Computed values

KLiCu2Cl4 (I222) was studied in DFT-PBEsol (remark: without LO-TO splitting), where its highest phonon wavenumber at q = 0 (without LO–TO splitting) equals 377 1/cm.
Sc6Al2O (Fm-3m) was studied in hybrid DFT (HSE06), where its atomic volume equals 19.2 A^3/atom.
A titanium substitutional on tantalum (site 1 of 2) in RhTa (Pmma) (1/12 substitution) was studied in PET-OMAD-S (machine-learned potential), where its substitution energy equals -0.46 eV.
Within DFT-PBEsol, a neutral missing phosphorus atom in AgEuP (P6_3/mmc) (periodic cell with 24 atoms) is found to have a mean outward NN displacement Δr around the defect of -0.152 angstrom and a largest displacement of a host atom of 0.152 angstrom.
BiInO3 (R3c) was studied in DFT (r2SCAN), where its formation energy per atom equals -1.57 eV/atom.
The (100) surface plane of PdSr2 (I4/mcm) (slab thickness = 3.7 Å) was studied in DFT (r2SCAN), where its average distance from each atom to its closest neighbor equals 2.873 angstrom, its film thickness measured between the outermost atomic centers equals 2.488 angstrom and its minimum nearest-neighbour distance equals 2.873 angstrom.
Within PET-MAD-S 1.6+D3(BJ) (machine-learned potential), Cd2Si2PAs3 (C2) is found to have a K_0 of 70 GPa.
Within DFT (r2SCAN), Ga2Au5Ge2 (C2/m) is found to have an a-axis length of 12.93 angstrom, a unit cell dimension b of 3.799 angstrom, a c lattice constant of 8.642 angstrom, a calculated density of 11.92 g/cm3, an average distance from each atom to its closest neighbor of 2.563 angstrom and a conventional unit-cell parameter β of 123.5 deg.